DFT results

Crystal  Symmetry  Case  Functional  Ionization energy [eV]
monoclinic AcAsS  P21/m  (001) facet  DFT (r2SCAN)  4.94